{"compound": "monoclinic zirconium dioxide", "space_group": "P21/c", "system": "Nb incorporated on the Zr sublattice adjacent to a vacant O site, charge -2, spin 1/2, on the O site with 4 Zr at a mean 2.21 Å, about C1 symmetry, nucleus: Zr with 6 O at 2.02 to 2.35 Å, 3.13 Å from the atom with the most spin", "method": "HSE06", "remark": "hardly checked against measurements for such a metal; the isotropic part is numerically unsure by about 3 MHz; the isotropic part lacks core polarization", "⁹¹Zr isotropic hyperfine coupling constant [MHz]": 8.22}
{"compound": "zircon-type ZrSiO4", "system": "F incorporated on the O sublattice adjacent to a vacant Zr site, charge 0, spin 1/2, about C1 symmetry, nucleus: Zr with 8 O at 2.13 to 2.28 Å, 4.16 Å from the atom with the most spin", "method": "PBEsol on HSE06 geometries", "remark": "this charge is never the stable one; the isotropic part is numerically unsure by about 3 MHz; the isotropic part lacks core polarization", "⁹¹Zr isotropic hyperfine coupling constant [MHz]": 1.01}